Simulation summary

r2SCAN+D3(BJ) run on rhombohedral MoS2, freestanding sheet, N = 2 layers finished: cleaving energy = 0.46 J/m^2
PBE+D3(BJ) run on S2Se4Sn2V in C2/m, No. 12, freestanding sheet, number of layers: 1 finished: cleaving energy = 0.41 J/m^2
PBE+D3(BJ) run on GeSe4Sn in C2/m, No. 12, freestanding sheet, number of layers: 1 finished: cleaving energy = 0.38 J/m^2
PET-OMAD-S+D3(BJ) (machine-learned potential) run on InSe in R3m, No. 160, freestanding sheet, N = 2 layers finished: cleaving energy = 0.52 J/m^2
PBE+D3(BJ) run on CNH6F in R3m, No. 160, freestanding sheet, N = 2 layers finished: cleaving energy = 0.43 J/m^2
PBE+D3(BJ) run on CdI2-type Te2V, freestanding sheet, N = 3 layers finished: cleaving energy = 0.66 J/m^2
rev-vdW-DF2 run on Cl6CoSn in R3, No. 146, freestanding sheet, number of layers: 1 finished: cleaving energy = 0.20 J/m^2
PBE+D3 run on brucite MgH2O2 in P-3m1, sheet, 2 layers finished: cleaving energy = 0.89 J/m^2
PET-OMAD-S+D3(BJ) (machine-learned potential) run on Sb2SeTe2 in R3m, No. 160, freestanding sheet, number of layers: 1 finished: cleaving energy = 0.79 J/m^2
non-SCC DFTB+LJ (tight binding) run on rhombohedral graphite (C) in R-3m, sheet, 3 layers (remark: doubtful: it includes the strain energy of another functional's geometry) finished: cleaving energy = 0.62 J/m^2
r2SCAN+rVV10 run on Hf3SnSe8 in P-3m1, sheet, 2 layers finished: cleaving energy = 0.30 J/m^2
LDA run on yellow ITl, freestanding sheet, number of layers: 1 finished: cleaving energy = 0.38 J/m^2
PBE+D3(BJ) run on Bi2Te3 in R-3m, No. 166, freestanding sheet, N = 3 layers finished: cleaving energy = 0.46 J/m^2
PBE+D3(BJ) run on MnS2 in P-1, sheet, 2 layers (remark: doubtful) finished: cleaving energy = 0.47 J/m^2
PBE+D3(BJ) run on PtPdS4 in P2/m, sheet, 2 layers finished: cleaving energy = 0.66 J/m^2
r2SCAN+rVV10+SOC run on BiSbTe3 in P2/m, No. 10, freestanding sheet, N = 3 layers (remark: doubtful: it includes the strain energy of another functional's geometry) finished: cleaving energy = 0.29 J/m^2